hafnium vanadium nitride HfV₂N (space group P4/nmm) by PET-OMat-S (machine-learned potential) -> ΔH_f -0.91 eV per atom
CdCaOS (space group P6₃mc) by MACE-MPA-0+D3(BJ) (machine-learned potential) -> ΔH_f -1.87 eV per atom
intermetallic HfZrCdAg (space group P4mm) by r2SCAN meta-GGA -> ΔH_f -0.12 eV per atom
intermetallic CoIn₂ (space group I4/mcm) by r2SCAN meta-GGA (remark: doubtful) -> ΔH_f 0.05 eV per atom
Sr3Al2O6 (space group I4/mmm) by GGA-PBEsol -> ΔH_f -3.02 eV per atom; vs experimental value: Sr3Al2O6 (Pa-3): formation enthalpy -844.79 kcal/mol, or -3.3303 eV/atom (298 K)
MgPb2ZnSe4 (space group P-42m) by PET-OMat-S (machine-learned potential) -> ΔH_f -0.62 eV per atom
SrLaAg2Ge2 (space group P-3m1) by SevenNet-0 (machine-learned potential) -> ΔH_f -0.57 eV per atom
potassium silver bismuth arsenide K₂Ag₄BiAs (space group Pmm2) by PET-MAD-S 1.6 (machine-learned potential) -> ΔH_f -0.16 eV per atom
PbSn₄GeSi₂ (space group I4̄) by GGA-PBEsol -> ΔH_f 0.15 eV per atom
Ba₃P₂O₂Se₆ (space group P3̄m1) by DFT-LDA -> ΔH_f -1.62 eV per atom
cesium lithium oxide CsLiO (space group P4/nmm) by DFT-LDA (remark: doubtful: it includes the strain energy of another functional's geometry) -> ΔH_f -1.65 eV per atom
Nb6CN2 (space group P-31m) by SevenNet-0 (machine-learned potential) -> ΔH_f -0.71 eV per atom
lanthanum niobium oxide La₃NbO₇ (space group Cmcm) by HSE06 hybrid DFT -> ΔH_f -3.42 eV per atom
intermetallic Ru₃Rh (space group Pm3̄m) by RPA@r2SCAN -> ΔH_f 0.06 eV per atom
intermetallic CaNi₃Al₂ (space group P6/mmm) by r2SCAN+rVV10 -> ΔH_f -0.45 eV per atom
Zn₂MgSe₂Te (space group P3m1) by MS2 -> ΔH_f -0.70 eV per atom
intermetallic PdAuZn (space group Cm) by HSE06 hybrid DFT -> ΔH_f -0.46 eV per atom
intermetallic Sc₂IrAg (space group Fm3̄m) by PET-OMat-S (machine-learned potential) -> ΔH_f -0.67 eV per atom
Hf₂GeS₄Se₂ (space group Cm) by r2SCAN+D3(BJ) -> ΔH_f -1.21 eV per atom
intermetallic SrAgSn (space group Imm2) by AM05 (remark: doubtful: it includes the strain energy of another functional's geometry) -> ΔH_f -0.52 eV per atom
scandium indium cadmium selenide ScInCdSe₃ (space group Cmcm) by TM -> ΔH_f -0.91 eV per atom
europium hafnium zirconium phosphide Eu₂HfZrP₄ (space group P2/m) by MACE-MPA-0 (machine-learned potential) (remark: not the ground state) -> ΔH_f -1.35 eV per atom
Sn₂SSeTe₂ (space group P3m1) by optB88-vdW -> ΔH_f -0.19 eV per atom
InZr₄C₂Se (space group P6̄m2) by SevenNet-0 (machine-learned potential) -> ΔH_f -0.97 eV per atom